{"compound": "Ag2MnInS4", "space_group": "I-4", "method": "r²SCAN", "vibrational free energy F_vib at T = 50 K [meV atom⁻¹]": 31, "vibrational free energy F_vib at T = 100 K [meV atom⁻¹]": 25, "vibrational free energy F_vib at T = 200 K [meV atom⁻¹]": 2, "vibrational free energy F_vib at T = 298 K [meV atom⁻¹]": -31, "vibrational free energy F_vib at T = 600 K [meV atom⁻¹]": -175, "vibrational free energy F_vib at T = 1000 K [meV atom⁻¹]": -426}
{"compound": "NbP2S6", "space_group": "P1", "method": "r²SCAN+rVV10", "vibrational free energy F_vib at T = 50 K [meV atom⁻¹]": 50, "vibrational free energy F_vib at T = 100 K [meV atom⁻¹]": 47, "vibrational free energy F_vib at T = 200 K [meV atom⁻¹]": 34, "vibrational free energy F_vib at T = 298 K [meV atom⁻¹]": 11, "vibrational free energy F_vib at T = 600 K [meV atom⁻¹]": -97, "vibrational free energy F_vib at T = 1000 K [meV atom⁻¹]": -297}
{"compound": "potassium hexafluoromanganate(IV)", "space_group": "Fm-3m", "method": "r²SCAN+U", "vibrational free energy F_vib at T = 50 K [meV atom⁻¹]": 50, "vibrational free energy F_vib at T = 100 K [meV atom⁻¹]": 46, "vibrational free energy F_vib at T = 200 K [meV atom⁻¹]": 30, "vibrational free energy F_vib at T = 298 K [meV atom⁻¹]": 5, "vibrational free energy F_vib at T = 600 K [meV atom⁻¹]": -110, "vibrational free energy F_vib at T = 1000 K [meV atom⁻¹]": -320}
{"compound": "indium(III) selenide", "space_group": "R-3c", "method": "r²SCAN+rVV10", "vibrational free energy F_vib at T = 50 K [meV atom⁻¹]": 23, "vibrational free energy F_vib at T = 100 K [meV atom⁻¹]": 17, "vibrational free energy F_vib at T = 200 K [meV atom⁻¹]": -8, "vibrational free energy F_vib at T = 298 K [meV atom⁻¹]": -45, "vibrational free energy F_vib at T = 600 K [meV atom⁻¹]": -201, "vibrational free energy F_vib at T = 1000 K [meV atom⁻¹]": -469}
{"compound": "K2MnSe2", "space_group": "Ibam", "method": "r²SCAN+rVV10", "vibrational free energy F_vib at T = 50 K [meV atom⁻¹]": 22, "vibrational free energy F_vib at T = 100 K [meV atom⁻¹]": 16, "vibrational free energy F_vib at T = 200 K [meV atom⁻¹]": -9, "vibrational free energy F_vib at T = 298 K [meV atom⁻¹]": -46, "vibrational free energy F_vib at T = 600 K [meV atom⁻¹]": -203, "vibrational free energy F_vib at T = 1000 K [meV atom⁻¹]": -471}
{"compound": "Mn3SiO4F2", "space_group": "Pnma", "method": "r²SCAN+U", "vibrational free energy F_vib at T = 50 K [meV atom⁻¹]": 66, "vibrational free energy F_vib at T = 100 K [meV atom⁻¹]": 64, "vibrational free energy F_vib at T = 200 K [meV atom⁻¹]": 55, "vibrational free energy F_vib at T = 298 K [meV atom⁻¹]": 37, "vibrational free energy F_vib at T = 600 K [meV atom⁻¹]": -53, "vibrational free energy F_vib at T = 1000 K [meV atom⁻¹]": -228}
{"compound": "copper(II) fluorosulfate", "space_group": "P-1", "method": "r²SCAN+rVV10", "vibrational free energy F_vib at T = 50 K [meV atom⁻¹]": 91, "vibrational free energy F_vib at T = 100 K [meV atom⁻¹]": 89, "vibrational free energy F_vib at T = 200 K [meV atom⁻¹]": 79, "vibrational free energy F_vib at T = 298 K [meV atom⁻¹]": 62, "vibrational free energy F_vib at T = 600 K [meV atom⁻¹]": -21, "vibrational free energy F_vib at T = 1000 K [meV atom⁻¹]": -182}
{"compound": "inverse spinel Zn2SnO4", "space_group": "Imma", "method": "r²SCAN", "vibrational free energy F_vib at T = 50 K [meV atom⁻¹]": 62, "vibrational free energy F_vib at T = 100 K [meV atom⁻¹]": 61, "vibrational free energy F_vib at T = 200 K [meV atom⁻¹]": 52, "vibrational free energy F_vib at T = 298 K [meV atom⁻¹]": 35, "vibrational free energy F_vib at T = 600 K [meV atom⁻¹]": -54, "vibrational free energy F_vib at T = 1000 K [meV atom⁻¹]": -227}
{"compound": "scandium(III) selenide", "space_group": "C2/c", "method": "r²SCAN", "vibrational free energy F_vib at T = 50 K [meV atom⁻¹]": 29, "vibrational free energy F_vib at T = 100 K [meV atom⁻¹]": 26, "vibrational free energy F_vib at T = 200 K [meV atom⁻¹]": 6, "vibrational free energy F_vib at T = 298 K [meV atom⁻¹]": -24, "vibrational free energy F_vib at T = 600 K [meV atom⁻¹]": -161, "vibrational free energy F_vib at T = 1000 K [meV atom⁻¹]": -402}
{"compound": "Ba2MgTeO6", "space_group": "Fm-3m", "method": "r²SCAN", "vibrational free energy F_vib at T = 50 K [meV atom⁻¹]": 60, "vibrational free energy F_vib at T = 100 K [meV atom⁻¹]": 58, "vibrational free energy F_vib at T = 200 K [meV atom⁻¹]": 48, "vibrational free energy F_vib at T = 298 K [meV atom⁻¹]": 30, "vibrational free energy F_vib at T = 600 K [meV atom⁻¹]": -63, "vibrational free energy F_vib at T = 1000 K [meV atom⁻¹]": -243}
{"compound": "RbGd2CuS4", "space_group": "Cmcm", "method": "r²SCAN", "vibrational free energy F_vib at T = 50 K [meV atom⁻¹]": 30, "vibrational free energy F_vib at T = 100 K [meV atom⁻¹]": 26, "vibrational free energy F_vib at T = 200 K [meV atom⁻¹]": 6, "vibrational free energy F_vib at T = 298 K [meV atom⁻¹]": -25, "vibrational free energy F_vib at T = 600 K [meV atom⁻¹]": -163, "vibrational free energy F_vib at T = 1000 K [meV atom⁻¹]": -406}
{"compound": "K2Co(H2P2O7)2·2H2O", "space_group": "P-1", "method": "r²SCAN+U", "vibrational free energy F_vib at T = 50 K [meV atom⁻¹]": 143, "vibrational free energy F_vib at T = 100 K [meV atom⁻¹]": 142, "vibrational free energy F_vib at T = 200 K [meV atom⁻¹]": 134, "vibrational free energy F_vib at T = 298 K [meV atom⁻¹]": 120, "vibrational free energy F_vib at T = 600 K [meV atom⁻¹]": 53, "vibrational free energy F_vib at T = 1000 K [meV atom⁻¹]": -82}